Computed values

crystal & space group & theory & result \\
\hline
InPbSe$_{2}$ & Cm, monoclinic & r2SCAN+rVV10 & energy above the hull (EAH) 46 meV/atom; energy of cohesion 3.40 eV atom⁻¹; crystal density 6.79 g/cm3; formation energy E$_{f}$ calculated with spin–orbit coupling (SOC) -0.572 eV atom⁻¹ \\
CuLaPtSn$_{2}$ & P2$_{1}$/m, monoclinic & r²SCAN & interband part of Im ε(ω) at a photon energy of 0.5 eV 38; interband part of Im ε(ω) at a photon energy of 0.75 eV 23; interband part of Im ε(ω) at a photon energy of 1 eV 17; interband part of Im ε(ω) at a photon energy of 1.25 eV 16; interband part of Im ε(ω) at a photon energy of 1.5 eV 15; interband part of Im ε(ω) at a photon energy of 2 eV 16 \\
InNb$_{4}$Ta$_{3}$ & P4/mmm, tetragonal & r²SCAN & E$_{f}$ 0.01 eV atom⁻¹ \\
La4CuAu2Sb8 & I-42m & r2SCAN+rVV10 & NN Cu–Sb separation 2.72 angstrom; NN Au–Sb separation 2.73 angstrom; shortest Sb–Sb bond length 3.16 angstrom; NN La–Sb separation 3.29 angstrom \\
AlAu$_{6}$Ti & C2/m, monoclinic & r²SCAN & Ti 3d PDOS at E$_{F}$ (states/eV/Ti atom) 1.21; Au 5d PDOS at E$_{F}$ (states/eV/Au atom) 0.067; Al 3p PDOS at E$_{F}$ (states/eV/Al atom) 0.23 \\
BaMgBr4 & I41/a & r2SCAN+rVV10 & number of 5p electrons per barium atom in filled states 6.0; band center ε_5p − E$_{VBM}$ of occupied Ba states -11.20 eV; number of 4p electrons per bromine atom in filled states 5.8; band center ε_4p − E$_{VBM}$ of occupied Br states -1.25 eV \\
C$_{22}$H$_{22}$CoN$_{8}$O$_{6}$S$_{2}$ & P$\bar{1}$, triclinic & r2SCAN+rVV10 & bulk modulus divided by modulus of rigidity 1.97; P-wave velocity V$_{P}$ 3.73 km s⁻¹; shear wave velocity 2.05 km s⁻¹; Debye velocity 2.29 km s⁻¹; Debye characteristic temperature 314 K; amorphous limit of the lattice thermal conductivity 0.93 W/(m K) \\
AlO$_{6}$Y$_{3}$ & R$\bar{3}$, rhombohedral & r2SCAN shifted to the HSE06 gap & static refractive index n(0) 1.87; high-frequency dielectric constant 3.48; refractive index at 589 nm 1.89; optical anisotropy Δn in the long-wavelength limit 0.006; optical anisotropy Δn (589 nm) 0.006; reciprocal dispersive power 51 \\